We ran RPBE-D3//r2SCAN+rVV10 on ZrCp(NMe2)3 adsorbed on Si(111), with one CH3 on each top Si atom (associative (non-dissociative) adsorption at 0.87 nm⁻²) (remark: not checked against measurements) and found that its adsorbate binding energy E$_b$ (more negative = stronger binding) is -0.56 eV.
We ran HSE06-D3//r2SCAN+rVV10 on MeOH adsorbed on amorphous SiO2 with 4.1 Si-CH3 per nm² (associative (non-dissociative) adsorption at 0.69 nm⁻²) (remark: not checked against measurements; one small patch, and a learned potential made the glass) and found that its adsorbate binding energy E$_b$ (more negative = stronger binding) is -0.45 eV.
We ran ωB97M-V//r2SCAN+rVV10 on AlEt3 adsorbed on a free monolayer of MoS2, with one top S in 16 missing (associative (non-dissociative) adsorption at 0.72 nm⁻²) (remark: not checked against measurements; counts from the monomer, though the vapour can be largely dimers) and found that its adsorbate binding energy E$_b$ (more negative = stronger binding) is -0.93 eV.
When Mo(C$_6$H$_6$)$_2$ on TiN(111) covered by a full layer of O at the positions the next N atoms would take (associative (non-dissociative) adsorption at 1.08 nm⁻²) is calculated with vdW-DF2 (remark: not checked against measurements; an idealized termination), the adsorbate binding energy E$_b$ (more negative = stronger binding) is -1.34 eV.
When H2O adsorbed on hydroxylated α-Al2O3(0001), with 15.3 bridging OH per nm² (coverage 0.73 per nm², intact) is calculated with ωB97M-V//r2SCAN+rVV10 (remark: not checked against measurements), the adsorbate binding energy E$_b$ (more negative = stronger binding) is -0.62 eV.
When the SiH$_2$Cl$_2$/Mo(110) adsorption system is calculated with r2SCAN+rVV10//rev-vdW-DF2 (remark: the same calculation in rev-vdW-DF2 missed its lab check; some starts fell apart, so it may be short-lived), the adsorption energy ΔE$_{ads}$ (exothermic negative) is -2.87 eV and the formation energy relative to HCl(g), SiH$_4$(g) and H$_2$(g) is -4.54 eV.
When ZrCl4 adsorbed on hydroxylated wurtzite ZnO(10-10), with 3.0 terminal OH, 3.0 bridging OH and 3.0 H2O per nm² (coverage 0.75 per nm², intact) is calculated with RPBE-D3//r2SCAN+rVV10 (remark: not checked against measurements; a bond of the surface opens), the adsorbate binding energy E$_b$ (more negative = stronger binding) is -1.88 eV.
When Zn(ads) on Ir(111) predosed with Zn to 15.5 atoms per nm² (1.03 nm² surface supercell) is calculated with optB88-vdW//rev-vdW-DF2 (remark: the same calculation in rev-vdW-DF2 missed its lab check on clean surfaces), the adsorption energy ΔE$_{ads}$ (exothermic negative) is -0.40 eV and the ΔΔE_ads vs. clean surface (positive = weaker binding) is 1.27 eV.
We ran HSE06-D3//r2SCAN+rVV10 on tBuOH adsorbed on bare Ge(100), with buckled dimers (p(2×2)) (coverage 0.78 per nm², intact) (remark: the same calculation in r2SCAN+rVV10 missed its lab check) and found that its adsorbate binding energy E$_b$ (more negative = stronger binding) is -1.00 eV.
When adsorbed CHF$_3$ on a hydroxylated monoclinic HfO$_2$(-111) slab with 2.3 terminal OH, 2.3 bridging OH and 2.3 H$_2$O per square nanometre (associative (non-dissociative) adsorption at 0.76 nm⁻²) is calculated with HSE06-D3//r2SCAN+rVV10 (remark: not checked against measurements), the adsorbate binding energy E$_b$ (more negative = stronger binding) is -0.47 eV.
We ran RPBE on atomic H adsorbed on bare WC(0001), ending in W (adsorbate surface density 1.14 × 10¹⁸ m⁻²) (remark: the same calculation in r2SCAN+rVV10 missed its lab check) and found that its adsorbate binding energy E$_b$ (more negative = stronger binding) is -3.21 eV and its binding energy relative to ½ H$_2$ (negative = more stable than ½ H$_2$) is -0.92 eV.
When SiHCl3 adsorbed on β-Si3N4(0001) with 6.0 OH and 6.0 NH per nm² (coverage 0.67 per nm², intact) is calculated with ωB97M-V//r2SCAN+rVV10 (remark: not checked against measurements; the surface is metastable, as it has a lower form), the adsorbate binding energy E$_b$ (more negative = stronger binding) is -0.53 eV.
We ran r2SCAN+rVV10 on SiH$_4$(ads) on bare β-phase Mo$_2$N(001) (associative (non-dissociative) adsorption at 0.69 nm⁻²) (remark: this method missed its lab check; the surface is metastable, as it has a lower form; at best metastable, as a reacted form is lower in r2SCAN+rVV10) and found that its adsorbate binding energy E$_b$ (more negative = stronger binding) is -1.21 eV.
When SiHCl$_3$(ads) on a-InGaZnO$_4$, OH site density 6.9 /nm² (associative (non-dissociative) adsorption at 0.86 nm⁻²) is calculated with rev-vdW-DF2//r2SCAN+rVV10 (remark: not checked against measurements; one small patch, and a learned potential made the glass; the surface is metastable, as it has a lower form; at best metastable, as a reacted form is lower in r2SCAN+rVV10; a bond of the surface opens), the adsorbate binding energy E$_b$ (more negative = stronger binding) is -0.98 eV.
We ran RPBE//rev-vdW-DF2 on Ru(EtCp)2 adsorbed on Ru(0001) precovered with 3.8 NH per nm² (1.59 nm² surface supercell) (remark: the same calculation in rev-vdW-DF2 missed its lab check on clean surfaces) and found that its adsorption energy ΔE$_{ads}$ (exothermic negative) is 1.22 eV and its ΔΔE_ads vs. clean surface (positive = weaker binding) is 0.65 eV.
When EtSH adsorbed on hydroxylated β-Ga2O3(010), with 5.8 terminal OH and 5.8 bridging OH per nm² (associative (non-dissociative) adsorption at 0.73 nm⁻²) is calculated with RPBE-D3//r2SCAN+rVV10 (remark: not checked against measurements), the adsorbate binding energy E$_b$ (more negative = stronger binding) is -0.78 eV.